Calculated properties

rev-vdW-DF2 run on CH3CHCH* dissociation to CH3CCH* + H* at the (100) surface of rhodium finished: C–H distance in the transition state, breaking bond = 1.47 Å, absolute value of the transition-state imaginary frequency, frozen slab = 627 cm^-1, total net Bader charge of the adsorbed species in the TS geometry = -0.26 e, zero-point vibrational energy correction to the forward reaction barrier = -0.08 eV